First-principles data

We ran r²SCAN on BaPtSi (P2₁3, #198) and found that its cell volume per atom is 24.8 Å³/atom. When YAcGaN₃ (C2/c, #15) is calculated with r2SCAN+rVV10, the ΔE_f is -1.31 eV per atom.